DFT results

formula	space group	system	theory	remark	result
WPt3	P63/mmc, No. 194	substitutional niobium impurity at the tungsten site, 1 in 6	r²SCAN	-	a 5.528 angstrom; c 4.637 angstrom; average distance from the dopant site to its 12 nearest neighbors 2.790 angstrom; relative change in volume per atom 0.397 %
Sr3Ti2O6	I4/mmm, No. 139	substitutional nitrogen impurity at the oxygen site (next to 1 Ti), 16.7% N	DFT-LDA	-	N(E) within ~0.4 eV of EF 0.304 states/eV per atom
Hf2ZnC	R-3m	-	PET-MAD-S 1.6 (machine-learned potential)	-	bulk modulus 119 GPa
Cd4SnS3Te2	R3m, No. 160	-	r²SCAN+SOC	-	N(E) within ~0.2 eV of EF 0.140 states/eV per atom
MgBe2Zn2S5	R3m, No. 160	substitutional gallium impurity at the zinc site (site 2 of 2), 1 in 6	GGA-PBEsol	-	substitution energy 1.8 eV
PdAu2Sn2Sb2	C2/m, No. 12	(110) face, 7.9 Å film	HSE	-	E_vac − EF 4.5 eV
V2Al3	C2/m, No. 12	-	HSE	-	N(E) within ~0.4 eV of EF 0.263 states/eV per atom
Ga4Se3S	Pmc21	As substituting for Se (site 3 of 3), 1 in 12	r²SCAN+D3(BJ)	-	a 3.736 angstrom; cell length b 6.467 angstrom; c 15.68 angstrom; average distance from the dopant site to its 3 nearest neighbors 2.378 angstrom; relative change in volume per atom -0.795 %
LiSr2RuO6	Fm-3m	neutral Li-on-Ru antisite, 40-atom cell	PBEsol+DMFT	-	highest long-lived on-site d-electron moment in the paramagnetic (PM) phase 0.298 μ_B; maximum equal-time d-shell moment 1.703 μ_B
Sc3IrO	Cmcm, No. 63	substitutional sulfur impurity at the oxygen site, 1 in 6	GGA-PBEsol	-	substitution energy 3.2 eV
Mg14SiSb	P-6m2, No. 187	neutral oxygen at an interstitial site, 32-atom cell	r²SCAN	-	N(E) within ~0.4 eV of EF 0.319 states/eV per atom
zinc-blende CdTe	F-43m, No. 216	substitutional iron impurity at the cadmium site, 1 in 16	GGA-PBEsol	-	substitution energy 1.7 eV
Sr3Al2Ge4	C2/m, No. 12	(110) face, 3.9 Å film	r²SCAN	-	mean nearest-neighbour distance 2.657 angstrom; extent of the slab's atomic coordinates along the surface normal 3.096 angstrom; smallest interatomic separation 2.429 angstrom
BaMnF4	Cmc21, No. 36	(010) face, 7.5 Å film	HSE	not the ground state	IP 6.0 eV
HgIn2PbICl3	Cm, No. 8	-	HSE	-	calculated electronic band gap 1.8 eV
Ag5Pb2O6	P-31m, No. 162	substitutional bismuth impurity at the silver site (3-fold site), 1 in 10	HSE	-	N(E) within ~0.4 eV of EF 0.183 states/eV per atom
Ga5AlAs2Sb4	Pmm2, No. 25	neutral hydrogen at an interstitial site, 24-atom cell	BEEF-vdW	-	calculated occupied-unoccupied gap 0.000 eV
Ga3AlP3As	Pmm2	Se substituting for P (site 3 of 6), 1 in 12	r²SCAN+D3(BJ)-ATM	-	substitution energy 1.0 eV
CoPdGe4	R-3m, No. 166	substitutional ruthenium impurity at the cobalt site, 1 in 4	r²SCAN	-	N(E) within ~0.4 eV of EF 0.344 states/eV per atom
Co5Ni3B4	Amm2, No. 38	-	MACE-MPA-0 (machine-learned potential)	-	atomic volume 9 Å3/atom
Sc3Ru2Pt	P-3m1	Ni substituting for Pt, 1 in 6	HISS	-	N(E) within ~0.4 eV of EF 0.337 states/eV per atom
MnFe3Co	Imm2	(110) surface, 7.9 Å film	mBEEF	doubtful: it includes the strain energy of another functional's geometry	surface energy 2.1 J m⁻²
SnN2	Pa-3	(001) surface, 10.2 Å film	PET-MAD-S 1.6 (machine-learned potential)	-	surface energy 1.4 J m⁻²
BaMg4In8	C2/m	neutral In vacancy (site 1 of 4), 26-atom cell, from the pure elements	MACE-MPA-0 (machine-learned potential)	-	energy of formation 0.7 eV